DFT results

compound & symmetry & system & theory & remark & result \\
\hline
TaTiMo & P3m1 & on the lattice of TaWMo & optB88-vdW & doubtful & average v$_{F}$ 3.096 10⁵ m/s \\
ordered Ga$_{0.5}$Al$_{0.5}$N & R3m, #160 & - & mBJ & - & computed lowest direct band-gap energy E$_{dir}$ 3.744 eV \\